Computed values

At the PET-OMat-S (machine-learned potential) level, Ni8Pd2Al5Ga in I4/mmm shows a transverse speed of sound in a polycrystal of 3.057 km/s and an elastic Debye temperature of 441.5 K.

At the PBEsol level, Er substituting for Sc in ScAl4N5 in I-4m2 (1 in 5) shows a net spin moment of the cell of 3 μB and a largest spin moment on one atom of 2.851 μB.

According to PBEsol, F substituting for O in LaTiO3 in R-3c (1 in 18) has a density of states within about 0.4 eV of the Fermi level of 0.551 states/eV per atom.

According to PBEsol, the La4GaSb(1 0 0) surface in C2/c (d_slab = 12.3 Å) has a work function of 2.72 eV.